{"compound": "InGaZnO₄ in a low-density amorphous state at 5.53 g/cm³", "system": "In atom (neighbours O at 2.02, 2.10, 2.18 and 2.23 Å; H at 1.88 Å; nearest metal In at 3.24 Å; 1.88 Å from the defect) at an O vacancy holding two H (charge 0; as two H on metals; the missing O was bonded to 4 In; nearest metals In at 2.1 Å, In at 2.3 Å, In at 2.3 Å, In at 2.5 Å and Zn at 3.5 Å)", "method": "HSE06 on r²SCAN geometries", "remark": "such values missed their lab check, which had only other elements; a learned potential made the glass; the structure isn't a minimum in HSE06", "¹¹⁵In quadrupolar coupling constant C_Q [MHz]": -304, "quadrupolar asymmetry": 0.24}